1. gas-phase CF$_{3}$⁺ formation via e⁻ + La(CF$_{3}$)$_{2}$ → La(CF$_{3}$) + CF$_{3}$⁺ + 2e⁻: r²SCAN-D4//ωB97X-D3(BJ) (remark: not checked against measurements; the neutral has a lower form) thermochemical threshold energy at 0 K 12.34 eV
2. gas-phase dissociative ionization e⁻ + AsMe2(NHMe) → AsMe2⁺ + NHMe + 2 e⁻: B2GP-PLYP-D3(BJ)//ωB97X-D3(BJ) (remark: not checked against measurements) thermochemical threshold energy at 0 K 10.48 eV
3. gas-phase dissociative electron attachment e⁻ + GeH3(OiPr) → GeH2(OiPr) + H⁻: ωB97M-V//ωB97X-D3(BJ) (remark: not checked against measurements) thermochemical threshold energy at 0 K 2.69 eV
4. gas-phase dissociative ionization e⁻ + Ni(C2Me2)(CO)2 → Ni(C2Me2)(CO) + CO⁺ + 2 e⁻, C2Me2: 2-butyne: PBE0-D3(BJ)//ωB97X-D3(BJ) (remark: not checked against measurements) thermochemical threshold energy at 0 K 15.69 eV
5. the gas-phase ion-pair formation e⁻ + MoO(OH) → Mo(OH)⁺ + O⁻ + e⁻: r²SCAN-D4//ωB97X-D3(BJ) (remark: not checked against measurements) thermochemical threshold energy at 0 K 12.95 eV
6. gas-phase dissociative electron attachment e⁻ + Hf(MeCp)(NMe2)2 → Hf(NMe2)2⁻ + MeCp: ωB97M-V//ωB97X-D3(BJ) (remark: not checked against measurements) thermochemical threshold energy at 0 K 4.21 eV
7. gas-phase ion-pair formation e⁻ + Ru(acac)(CO)2 → Ru(CO)2⁺ + acac⁻ + e⁻, acac: acetylacetonato: r²SCAN-D4//ωB97X-D3(BJ) (remark: not checked against measurements) thermochemical threshold energy at 0 K 9.33 eV
8. gas-phase dissociative ionization e⁻ + GeH3(vinyl) → GeH3 + C2H3⁺ + 2 e⁻: B2GP-PLYP-D3(BJ)//ωB97X-D3(BJ) (remark: not checked against measurements) thermochemical threshold energy at 0 K 12.24 eV
9. gas-phase dissociative ionization e⁻ + MoMe(CO) → Mo(CO)⁺ + CH3 + 2 e⁻: CCSD(T)//ωB97X-D3(BJ) (remark: not checked against measurements) thermochemical threshold energy at 0 K 8.93 eV
10. the gas-phase ion-pair formation e⁻ + RuCpCl(CO) → RuCpCl⁻ + CO⁺ + e⁻: r²SCAN-D4//ωB97X-D3(BJ) (remark: not checked against measurements; a ground state's spin is unsure) thermochemical threshold energy at 0 K 14.87 eV
11. dissociative (e,2e) reaction of gas-phase AlF yielding Al⁺ and atomic F: CCSD(T)//ωB97X-D3(BJ) (remark: not checked against measurements) thermochemical threshold energy at 0 K 12.92 eV
12. gas-phase dissociative ionization e⁻ + EtC≡CEt → CH3CH2CCCH2CH2 + H⁺ + 2 e⁻, parent molecule: 3-hexyne: B2GP-PLYP-D3(BJ)//ωB97X-D3(BJ) (remark: this method's mean absolute error is over its lab check's limit) thermochemical threshold energy at 0 K 17.82 eV
13. electron-impact ion-pair formation from gas-phase WH$_{2}$F giving WHF⁺ and H⁻: B2GP-PLYP-D3(BJ)//ωB97X-D3(BJ) (remark: not checked against measurements) thermochemical threshold energy at 0 K 10.73 eV
14. gas-phase DEA reaction Si(O)HBr + e⁻ → SiOBr + H⁻: PBE0-D3(BJ)//ωB97X-D3(BJ) (remark: not checked against measurements) thermochemical threshold energy at 0 K 2.72 eV
15. the gas-phase ion-pair formation e⁻ + CO(OH)2 → HOCO⁺ + OH⁻ + e⁻, parent molecule: carbonic acid: B2GP-PLYP-D3(BJ)//ωB97X-D3(BJ) (remark: not checked against measurements) thermochemical threshold energy at 0 K 10.95 eV
16. gas-phase DEA reaction VF$_{4}$ + e⁻ → VF$_{3}$ + F⁻: B2GP-PLYP-D3(BJ)//ωB97X-D3(BJ) (remark: not checked against measurements; a structure keeps a stray imaginary mode) thermochemical threshold energy at 0 K 1.29 eV
17. the gas-phase ion-pair formation e⁻ + RuCp(SiH3)(CO)2 → RuCp(CO)2⁺ + SiH3⁻ + e⁻: ωB97M-V//ωB97X-D3(BJ) (remark: not checked against measurements) thermochemical threshold energy at 0 K 8.48 eV
18. gas-phase dissociative ionization e⁻ + Zn(SMe) → Zn⁺ + SMe + 2 e⁻: PBE0-D3(BJ)//ωB97X-D3(BJ) (remark: not checked against measurements) thermochemical threshold energy at 0 K 10.31 eV
19. gas-phase electron-impact dissociative ionization e + AlOBr → AlBr⁺ + O + 2e: PBE0-D3(BJ)//ωB97X-D3(BJ) (remark: not checked against measurements) thermochemical threshold energy at 0 K 13.12 eV
20. the gas-phase ion-pair formation e⁻ + AlMe2(OH2) → AlMe2⁻ + H2O⁺ + e⁻: CCSD(T)//ωB97X-D3(BJ) (remark: not checked against measurements) thermochemical threshold energy at 0 K 12.09 eV
21. electron-impact ion-pair formation from gas-phase SiF$_{2}$Cl$_{2}$ giving SiF$_{2}$Cl⁺ and Cl⁻: B2GP-PLYP-D3(BJ)//ωB97X-D3(BJ) (remark: not checked against measurements) thermochemical threshold energy at 0 K 9.87 eV
22. Se(SH) + H⁺ + 2e⁻ channel in the electron ionization of gas-phase SeH(SH): CCSD(T)//ωB97X-D3(BJ) (remark: not checked against measurements) thermochemical threshold energy at 0 K 16.46 eV
23. the gas-phase dissociative ionization e⁻ + TiCl3(NH3) → TiCl3⁺ + NH3 + 2 e⁻: ωB97M-V//ωB97X-D3(BJ) (remark: not checked against measurements) thermochemical threshold energy at 0 K 10.46 eV
24. NCO⁻ formation from gaseous NbF$_{4}$(NCO) by electron-induced ion-pair dissociation, leaving NbF$_{4}$⁺: r²SCAN-D4//ωB97X-D3(BJ) (remark: not checked against measurements) thermochemical threshold energy at 0 K 8.62 eV